DFT results

crystal	symmetry	system	method	mean atomic volume [Å³/atom]
orthorhombic ordered Zr$_{0.5}$Ti$_{0.5}$Ni$_{3}$	#65	-	SOGGA	12
orthorhombic Hf$_{4}$Sn$_{2}$Bi$_{5}$Sb	#42	-	MACE-MPA-0 (machine-learned potential)	26
hexagonal SrCdSi	#194	-	r²SCAN	27
FrRb3Br4	Cmmm	-	HSE	45
tetragonal K$_{2}$TeBr$_{4}$I$_{2}$	#87	+1.5% biaxial strain in the (001) plane	r²SCAN	38
Al4BP4Sb	R3m	at 3 GPa	SevenNet-l3i5 (machine-learned potential)	20
Ba2ZnCd	P4/mmm	-	PET-OMat-S (machine-learned potential)	37
rhombohedral In$_{2}$N	#166	-	rVV10	19